Computed values

Crystal  Symmetry  System  Functional  Result
rhombohedral AuInMgS₃  R3m  -  HSEsol  calculated band-gap energy 2.52 eV
cubic As₄K₆Mg₃S₁₂  P4̄3m  -  HSE  calculated direct gap E_g^dir 2.64 eV; density 1.85 g/cm³; E_compound − E_competing phases 189 meV atom⁻¹
rhombohedral Ba₃BiFeO₁₂Ti₃  R3m  -  PBEsol+U, of the electrons alone, at long wavelengths  n 2.496; birefringence 0.040
SnGeTe2  Cm  temperature: 900, bands: hse06, carriers: holes, doping: 19  strained cells' stresses (r²SCAN)  longitudinal modulus M passed to AMSET 57 GPa
tetragonal Al₂Cu  P4/mmm  -  r²SCAN  electrical resistivity of a square nanowire 8 nm wide at 300 K (r2SCAN, with any SOC correction) 12.5 μΩ·cm; Drude relaxation time at 300 K (r2SCAN, with any spin-orbit correction) 15.6 fs; r2SCAN Ziman electron-phonon resistivity at 77 K, SOC-corrected where applicable 0.79 μΩ·cm; ħω_p (r2SCAN, incl. any SOC correction) 7.30 eV; relative increase in electron-phonon resistivity with temperature at 300 K in r²SCAN (spin-orbit correction included, if any) 0.384 % per K; resistivity anisotropy ρ_max/ρ_min (r2SCAN, with any spin-orbit correction) 2.53
trigonal La₄O₁₅RaTi₄  P3̄c1  -  r²SCAN  compression modulus 165 GPa
cation-ordered rock salt Li₃NbO₄  -  -  r²SCAN  compression modulus 104 GPa
hexagonal GaN₃Y₄  P6₃/mmc  -  r²SCAN  E_form -1.58 eV per atom